Simulation summary

Calculations on Sr₂AlVO₅ in Ima2 with r²SCAN+U and HSE06 yield a static dielectric constant of 13.
Calculations on Sr₃CaMn₂O₅S₂ in I-4m2 (at a temperature of 300 K) with r²SCAN yield a median speed (heat carriers along the worst direction) of 2.6 km/s and a median lifetime (heat carriers along the worst direction) of 34 ps.